Compound	Symmetry	System	Theory	Remark	Fermi velocity averaged over the Fermi surface [×10⁵ m/s]
LaTe2	Pma2	crystal structure from r2SCAN, cell edges b, a, c in order of increasing length	HSE06	without dispersion, so weakly bound layers or chains may lie too far apart; its Fermi surface is small, so slight doping could change this greatly	3.79
Heusler Cu2TiIn	Fm-3m	r2SCAN structure	LAK	-	5.17